First-principles data

r²SCAN+rVV10 gives H2O adsorbed on Si(100)-(2×1), with one H on each dimer atom (coverage 0.85 per nm², intact) a net Bader charge on the adsorbate of -0.02 e and a vacuum level shift on adsorption of -0.08 eV.

r²SCAN ΔSCF on r²SCAN+rVV10 geometries gives a Ti atom (bonded to 4 F, and to Ni of the surface) of intact adsorbed TiF4 on clean NiAl(110) (coverage 1.08 per nm²) (remark: not checked against measurements; less sure for a transition metal in a compound) a core-level Ti 2p3/2 binding-energy shift (relative to Ti bonded to 4 F in gaseous TiF4, after adding the adsorbate-free surface's work function) of -6.76 eV, an initial-state part of the Ti 2p3/2 shift (relative to Ti bonded to 4 F in gaseous TiF4, after adding the adsorbate-free surface's work function) of -1.14 eV and a final-state (screening) part of the Ti 2p3/2 shift (relative to Ti bonded to 4 F in gaseous TiF4, after adding the adsorbate-free surface's work function) of -5.62 eV.

r2SCAN predicts that a Ga atom (bonded to 4 O; 2.77 Å from the defect) at interstitial H (charge -1; as H on metal; nearest metals Ga at 1.5 Å, Ga at 2.1 Å, In at 2.8 Å, Ga at 2.8 Å and In at 2.9 Å) in amorphous In-Ga oxide (In:Ga = 1:2) (remark: not checked against measurements; a learned potential made the glass; usually not the lowest form at this charge; without the cell's charged background, about 0.2 eV higher per unit of positive charge; with the core hole its sign may differ) has an initial-state Ga 1s binding-energy shift (relative to its element's mean in the defect-free film) of -0.22 eV and an initial-state Ga 1s binding-energy shift (relative to the same atom without the defect) of -0.17 eV.

r2SCAN predicts that Al on Hf's site in a stack of monoclinic HfO2(010) between Mo(110) electrodes with 5.6 more O per nm² (8.0 Å from the electrode's outer plane at interface 1, in the monoclinic HfO2, at a site bonded to 7 O, 9.4×10¹³ per cm²) (remark: one site in one model; not checked against measurements) has a formation energy at the electrode's Fermi level (against fcc Al and hcp Hf) of 2.37 eV.

HSE06//r²SCAN+rVV10 predicts that the reaction N(surface) + 3/2 F2(g) → 3 F(surface) + 1/2 N2(g) on β-Si<sub>3</sub>N<sub>4</sub>(10-10) after N → 3 F substitution at 0.8 sites/nm² on the clean surface (1.32 nm² cell) (remark: not checked against measurements; a rebuilt layer, which a real surface needn't reach) has a mean reaction energy (from zero up to this coverage) of -16.35 eV.

r²SCAN on HSE06 geometries gives an oxygen–zirconium divacancy (V<sub>O</sub>–V<sub>Zr</sub>) in monoclinic zirconium dioxide (No. 14) (charge -3, spin 1/2, on the O site with 3 Zr at a mean 2.09 Å, about C1 symmetry, nucleus: O with 4 Zr at 2.16 to 2.28 Å, 2.25 Å from the atom with the most spin) a net spin on the atom (in its Voronoi cell) of 0.013 electrons.

HSE06 on r²SCAN geometries predicts that an O atom (bonded to 1 In and 2 Zn at 1.88 to 2.10 Å) in a-In-Zn-O (cation ratio In:Zn = 2:1) (defect-free, quenched sample 1) (remark: such values missed their lab check; a learned potential made the glass) has a quadrupole coupling C_Q of ¹⁷O of 4.41 MHz.

RPBE predicts that a lone rhodium adatom at a B step on Rh(111) whose edge has titanium in every second site (remark: the same calculation in r2SCAN+rVV10 missed its lab check on barriers; the adatom is metastable, as it's lower once it enters or rearranges the surface; the added element's arrangement is assumed) has a hopping barrier on the upper terrace of 0.184 eV, a hopping barrier along the step's foot of 0.555 eV, a barrier for descending the step by a hop, from its upper edge of 0.583 eV, a Ehrlich-Schwoebel barrier by a hop (descent saddle less terrace saddle) of -0.090 eV, a barrier for descending the step by exchange, from its upper edge of 0.072 eV and a Ehrlich-Schwoebel barrier by exchange (descent saddle less terrace saddle) of -0.601 eV.

binary-encounter-Bethe (BEB) theory on Hartree-Fock orbitals with an ωB97M-V threshold predicts that gaseous GeFI2 (name: fluorodiiodogermyl radical) (remark: not checked against measurements) has a total electron-impact ionization cross section at 10 eV of 0.135 Å², a total electron-impact ionization cross section at 12 eV of 1.08 Å², a total electron-impact ionization cross section at 15 eV of 3.53 Å², a total electron-impact ionization cross section at 20 eV of 6.88 Å², a total electron-impact ionization cross section at 30 eV of 10.9 Å² and a total electron-impact ionization cross section at 50 eV of 13.4 Å².

scalar-relativistic ωB97M-V gives the isolated neutral Zr–Re diatomic system (lowest electronic state found, head-on collision, by centre-of-mass energy) (remark: not checked against measurements) a distance of closest approach (at 300 eV) of 0.939 Å, a distance of closest approach (at 1000 eV) of 0.706 Å and a distance of closest approach (at 3000 eV) of 0.520 Å.

r2SCAN gives an O atom (bonded to 2 In and 2 Zn at 1.94 to 2.63 Å) in amorphous In-Ga-Zn oxide (In:Ga:Zn = 3:1:2) (defect-free, quenched sample 4) (remark: such values missed their lab check; a learned potential made the glass) a quadrupole coupling C_Q of ¹⁷O of -2.63 MHz and a field-gradient asymmetry η of 0.30.

r²SCAN-D4//ωB97X-D3(BJ) predicts that the gas-phase dissociative electron attachment e⁻ + Ir(MeCp) → Ir⁻ + MeCp (remark: not checked against measurements) has a thermochemical threshold energy at 0 K of 1.40 eV.